the reaction HF* → F* + H* on Al-terminated Al3Ti(110) by harmonic transition-state theory on rev-vdW-DF2 (remark: this method missed its lab check on barriers) -> log10 of the rate constant of the forward reaction in s⁻¹ at 200 °C 10.7, log10 of the rate constant of the forward reaction in s⁻¹ at 300 °C 10.7, log10 of the rate constant of the forward reaction in s⁻¹ at 400 °C 10.8, log10 of the reverse rate constant in s⁻¹ at 300 °C, per site at unit coverages 0.2, log10 of the probability of reaction per surface impingement from the gas at 300 °C -0.6
one F atom replacing one O atom in amorphous In-Ga oxide (In:Ga atomic ratio 1:1), at an O site originally bonded to Ga at 1.82 Å, In at 2.03 Å, Ga at 2.11 Å by HISS (remark: a learned potential made the glass; not checked against measurements; one site in one model; the ion has left its site, so it's more like an interstitial near a neutral vacancy; includes a lasting rearrangement of the glass) -> E$_{c}$ − ε(+/−) -0.09 eV
a-InGaZnO$_{4}$ functionalized with OH at 6.9 groups/nm², Si atom (in H8NSi3; bonded to 2 H and N, and to O of the surface) of reacted trisilylamine (split into H8NSi3 (on O) and H (on Ga)), surface coverage 0.86 nm⁻² by r2SCAN ΔSCF on r2SCAN+rVV10 geometries (remark: not checked against measurements; one small patch, and a learned potential made the glass; the surface is metastable, as it has a lower form; other products may be lower) -> Si 2p3/2 XPS chemical shift vs. the Si atom bonded to 3 H and N in the free SiH$_{3}$(NSi$_{2}$H$_{6}$) molecule -0.94 eV, initial-state part of the Si 2p3/2 shift (relative to Si bonded to 3 H and N in gaseous SiH3(NSi2H6)) 0.14 eV, final-state (screening) part of the Si 2p3/2 shift (relative to Si bonded to 3 H and N in gaseous SiH3(NSi2H6)) -1.08 eV
Mo(CO)6 adsorbed on TiN(111), with a full layer of O in the places of the next N, coverage 1.08 per nm², intact by rev-vdW-DF2 (remark: not checked against measurements; an idealized termination) -> ΔE$_{ads}$ (negative means binding) -0.35 eV
CuAl (space group C2/m, no. 12), Mg$_{Cu}$, copper site, Wyckoff 2a, monoclinic angle β = 125° by r2SCAN meta-GGA -> relaxation volume in a 240-site supercell 11.6 Å^3, d$_{min}$(defect–Cu) 2.55 Å, net atomic charge of the Mg defect atom from Bader analysis 1.54 e
a-In–Ga–Zn–O with cation ratio In:Ga:Zn = 4:2:3, In atom (neighbours O at 2.06, 2.16, 2.20, 2.22 and 2.34 Å; nearest metal Ga at 2.97 Å; 2.31 Å from the defect) at an O vacancy (charge +1; the missing O was bonded to 2 In and 2 Zn; nearest metals In at 1.9 Å, Zn at 2.2 Å, In at 2.3 Å, Zn at 2.6 Å and In at 3.4 Å) by LAK on r2SCAN geometries (remark: not checked against measurements; a learned potential made the glass; the isotropic part lacks core polarization; this form is never the stable one in HSE06) -> isotropic ¹¹⁵In HFCC 1063 MHz, ¹¹⁵In hyperfine coupling tensor principal component (smallest in magnitude) 1014 MHz, principal ¹¹⁵In hyperfine coupling constant of intermediate magnitude 1016 MHz, largest-magnitude eigenvalue of the In-115 hyperfine matrix 1159 MHz
wurtzite-structure GaN with 16.7% of its cation sites occupied by Dy, stress-free, Ga$_{40}$Dy$_{8}$N$_{48}$ SQS supercell, one configuration by DFT-LDA (remark: not checked against measurements) -> electromechanical coupling coefficient k_t² 5.1 %
gaseous NbO2Cl, name: chlorodioxoniobium by ωB97M-V//ωB97X-D3(BJ) (remark: not checked against measurements) -> vertical ionization energy 11.16 eV, first adiabatic ionization energy 10.73 eV, electron affinity at the fixed neutral geometry 2.25 eV, adiabatic electron affinity 2.44 eV, anion vertical electron detachment energy (VEDE) 2.61 eV
gaseous Te(SiMe3)F, name: fluoro(trimethylsilyl)tellurium by ωB97M-V//ωB97X-D3(BJ) (remark: not checked against measurements) -> vertical ionization energy 8.24 eV, first adiabatic ionization energy 7.96 eV, electron affinity at the fixed neutral geometry 0.47 eV, adiabatic electron affinity (rearranged anion) 1.98 eV, VDE of the anion after isomerisation 3.34 eV
O vacancy near the interfaces of Hf$_{0.5}$Zr$_{0.5}$O$_{2}$ over SiO$_{2}$ on Si(001), 2.6 Å into the amorphous SiO2 from interface 3, the second interface of SiO2 with Hf0.5Zr0.5O2, at a site bonded to 1 Hf + 1 Si, Fermi level at the VBM of Si, against O2 molecules by HISS (remark: one site in one model; not checked against measurements) -> defect formation energy in charge state +2 5.59 eV, defect formation energy in charge state +1 6.06 eV, defect formation energy in charge state 0 6.64 eV
Mo(C$_{6}$H$_{6}$)$_{2}$ on the bare Cu$_{2}$O(111) surface, coverage 0.81 per nm², reacted: split into MoC6H6O (with O from the surface, on O) and C6H6 (on Cu), 6 Mo-C bonds opened by ωB97M-V//r2SCAN+rVV10 (remark: not checked against measurements; other products may be lower) -> reactive adsorption energy from the gas (negative if exothermic) -2.14 eV
gallium nitride (GaN), vacancy-assisted diffusion of substitutional Hf on Ga sites, path: the lowest for long-range travel within one plane, charge -2 by r2SCAN meta-GGA (remark: a rival form or path lies close; not checked against measurements) -> migration volume (positive if pressure raises the barrier) 0.8 Å^3, dE_m/dε for in-plane biaxial strain, (001) plane (ε > 0 in tension) 94 meV/%, lower limit over orientations of the slope of hopping barrier versus tensile strain, uniaxial loading along [100] -27 meV/%, highest change in migration barrier per unit tensile strain over all orientations, uniaxial stress along [100] 149 meV/%
Na (space group P63/mmc) by r2SCAN meta-GGA -> cell length a 3.764 Å, cell parameter along the c axis 6.146 Å [experimental value: a = 3.767, c = 6.154 Å (α)]
wurtzite-structure Al$_{0.83}$Sc$_{0.17}$N with 2.08% of its cation sites occupied by La, stress-free, single Al$_{39}$Sc$_{8}$LaN$_{48}$ special quasirandom structure, lowest-barrier path found without constraints for polarization reversal in 48 formula units by HSE06 on r2SCAN+rVV10 geometries (remark: not checked against measurements) -> ΔE$_{sw}$ (switching barrier) 68.5 meV per formula unit
dissociative electron ionisation of an isolated GeHBr$_{2}$ molecule into GeHBr⁺, atomic bromine and 2 outgoing electrons by CCSD(T)//ωB97X-D3(BJ) (remark: not checked against measurements) -> 0 K thermochemical threshold energy 11.20 eV
amorphous-like RuO$_{2}$ layer on Ru(0001) with 3.8 surface OH per nm² (modelling Ru's native oxide), MoCl5 adsorbed on a full inhibitor layer of (dimethylamino)trimethylsilane (bound by SiMe3(NMe2) + H* → SiC3H9* + C2H7N; 2.5 per nm²), 1.57 nm² supercell by r2SCAN+rVV10 (remark: one patch of a glass that a learned potential made) -> shortest distance from the molecule's Cl to an inhibitor's H 2.85 Å, vertical position of the precursor's Mo atom relative to the topmost non-hydrogen atom of the unperturbed layer, positive above 1.9 Å, Bader charge of the adsorbate -0.33 e
a-In–Ga–Zn–O with cation ratio In:Ga:Zn = 2:1:2, O atom (bonded to 1 Ga and 2 Zn; to 2 Ga and 1 Zn without the defect; 2.90 Å from the defect) at an O vacancy holding one H (charge +1; as H on metal; the missing O was bonded to 1 In and 2 Ga; nearest metals Ga at 2.1 Å, Ga at 2.4 Å, In at 2.7 Å, Zn at 3.2 Å and Zn at 3.2 Å) by r2SCAN meta-GGA (remark: such values missed their lab check; a learned potential made the glass) -> ¹⁷O C_Q 4.46 MHz, η (EFG) 0.83
a-Si$_{3}$N$_{4}$ with 4.3 NH$_{2}$/nm² and 4.3 NH/nm², MoOF4 adsorbed on a full inhibitor layer of acetic acid (bound by AcOH + NH2* → C2H3O2* + NH3; 4.3 per nm²), less one molecule per cell,, surface cell area 1.16 nm², p = 10 Pa by transition-state theory on HSE06-D3(BJ)//r2SCAN+rVV10 (remark: not checked against measurements; one patch of a glass that a learned potential made; the slab has a lower form; with estimated vibrations) -> lg θ$_{eq}$ for molecular adsorption at 400 °C, with no reactions considered -4.1
an isolated pair of neutral Zn and Mo atoms, lowest electronic state found, classical scattering by the repulsive part of the potential, Mo striking Zn at rest, by laboratory energy by scalar-relativistic r2SCAN (remark: not checked against measurements) -> nuclear stopping cross section per target atom at a projectile energy of 247 eV 492 eV Å², nuclear stopping cross section per target atom at a projectile energy of 740 eV 910 eV Å², nuclear stopping cross section per target atom at a projectile energy of 2468 eV 1670 eV Å², nuclear stopping cross section per target atom at a projectile energy of 7403 eV 2720 eV Å²
dissociative electron attachment to gas-phase CF$_{3}$CH$_{2}$CHF$_{2}$ yielding F⁻ and CF$_{3}$CH$_{2}$CHF, parent molecule: 1,1,1,3,3-pentafluoropropane by PBE0-D3(BJ)//ωB97X-D3(BJ) (remark: not checked against measurements) -> 0 K thermochemical threshold energy 1.72 eV
gaseous TiO(OH), name: hydroxooxotitanium by ωB97M-V//ωB97X-D3(BJ) (remark: not checked against measurements; unsure, as CCSD(T) disagrees) -> vertical ionization energy 7.92 eV
α-Al2O3 (space group R-3c), P on Al's site, neutral, averaged over directions by HSE06 (partly with r2SCAN force constants) + T-matrix and Boltzmann transport (remark: the same calculation in r2SCAN missed its lab check) -> critical defect concentration for a 10% drop in κ$_{L}$ at 300 K 4.1e+19 cm⁻³, critical defect concentration for a 50% drop in κ$_{L}$ at 300 K 7.9e+20 cm⁻³
single Cu adatom on the Co(0001) surface whose outermost layer is one-quarter Bi by RPBE (remark: the same calculation in r2SCAN+rVV10 missed its lab check on metal adatoms; the adatom is metastable, as it's lower once it enters or rearranges the surface; the added element's arrangement is assumed) -> adsorption energy referenced to the isolated gas-phase atom (negative if bound) -2.191 eV
loss of H⁺ from [InF(H$_{2}$O)$_{5}$]²⁺ to form [InF(OH)(H$_{2}$O)$_{4}$]⁺ in aqueous solution by ωB97M-V/SMD//B3LYP-D4 with 12 explicit outer waters plus a DLPNO-CCSD(T) correction found without them (remark: the same calculation in ωB97M-V/SMD missed its lab check; the method's mean absolute error on like measurements is 1.9 log units) -> acid dissociation exponent at 25 °C 3.9
reaction MoH* + H* → Mo* + H2* on Si-terminated hexagonal MoSi2(10-11) by RPBE//rev-vdW-DF2 (remark: this method puts whole depositions too far uphill) -> reaction energy for separately adsorbed reactants and products 0.51 eV
Ge dangling bond with two Ge and one O back bonds near the Ge(001)/GeO$_{2}$ interface, 0.9 Å into the Ge from interface 1, total charge +1, reaction: Ge-H + H in a bond of the channel → bare Ge + H2 by r2SCAN meta-GGA (remark: one path at one site in one model; not checked against measurements) -> reaction energy, ΔE 0.07 eV
H-covered Si(001)-2×1, with its top layer of Ge, reaction H* + H* → H2(g) (recombinative desorption) with one atom from each of two neighbouring top atoms that aren't dimerised (GeH-H and GeH-H), 2.36 nm² cell by HSE06-D3(BJ)//r2SCAN+rVV10 with a ωB97M-V cluster correction (remark: r2SCAN+rVV10 missed its lab check on barriers; a lower path may exist) -> barrier height 2.25 eV, E$_{a}$,rev (from adsorbed products) 2.28 eV
gaseous GaH3(PMe3), name: trihydrido(trimethylphosphine)gallium by ωB97M-V//ωB97X-D3(BJ) (remark: not checked against measurements; the ion is at best metastable) -> VDE of the anion (dissociated into weakly bound fragments) 1.12 eV
first intermediate for Si-Ge bond breaking with aqueous OH⁻ as the etching species (SiGe represented by the SiH$_{2}$(OH)-Ge(GeH$_{3}$)$_{3}$ cluster), 3 further explicit waters, etchant at 1 mol/L, associative path; at this point: adduct by ωB97M-V/SMD//B3LYP-D4 -> WBI(Si–Ge_leaving) 0.84, central Si atomic charge (IAO) 0.98 e, net atomic charge of the leaving Ge from IAO population analysis -0.20 e
Ga_i in amorphous AlN, charge state q = +1, lowest-energy site per supercell, averaged over supercells by r2SCAN meta-GGA (remark: a learned potential made the glass) -> electrons lost by Ga according to Bader charge analysis 0.42 e, net magnetic moment (spin) 0 Bohr magnetons
hydroxylated β-Ga$_{2}$O$_{3}$(010) (5.8 terminal OH/nm², 5.8 bridging OH/nm²), adsorbed product of the step O-H* + Hf(NMe2)4 → O-Hf(NMe2)3* + HNMe2, surface coverage 0.73 nm⁻² by r2SCAN on r2SCAN+rVV10 geometries (remark: the product may have lower forms) -> ΔE$_{vac}$ (adsorbate-covered minus adsorbate-free surface) -0.01 eV
CF on p(2×2)-O/Ru(0001), 0.25 ML O in hcp hollows, undissociated, 0.99 molecules/nm² by rev-vdW-DF2 (remark: at best metastable, as a reacted form is lower in r2SCAN+rVV10) -> shortest C-Ru bond length between adsorbate and surface 2.01 Å